Computed values

When ordered Ga0.5Al0.5Bi in Aem2, no. 39 is calculated with MACE-MPA-0 (machine-learned potential), the bulk modulus is 46 GPa.
We ran r2SCAN on ordered Rb0.25K0.75I in Cmmm, no. 65 (at the lattice parameters of RbTl3I4) and found that its bulk modulus is 13 GPa.
We ran MACE-MPA-0 (machine-learned potential) on AgRuTaO6 in P312, no. 149 and found that its bulk modulus is 68 GPa.
We ran PET-OMat-S (machine-learned potential) on Fe2PtPd3Ni2 in Pmmm and found that its bulk modulus is 142 GPa.
When In2Hf5N3 in R-3m, no. 166 is calculated with PET-OMat-S (machine-learned potential), the bulk modulus is 154 GPa.
When Cu5Al in P2/m, no. 10 is calculated with PBEsol, the bulk modulus is 155 GPa.
We ran PET-OMAD-S (machine-learned potential) on Rh6PdCu in C2 and found that its bulk modulus is 254 GPa.
When Pd12NiSn3 in P4/mmm is calculated with MACE-MPA-0 (machine-learned potential), the bulk modulus is 146 GPa.
We ran r2SCAN on MgLiP in P4/nmm and found that its bulk modulus is 61 GPa.
When Cu4RuTa in F-43m, no. 216 is calculated with SevenNet-0 (machine-learned potential), the bulk modulus is 175 GPa.
We ran PET-OMat-S (machine-learned potential) on Ga2ZnBaGe in F222, no. 22 (chemically ordered, F222) and found that its bulk modulus is 46 GPa.
When MnCrV6 in Cmmm, no. 65 is calculated with PET-OMat-S (machine-learned potential), the bulk modulus is 195 GPa.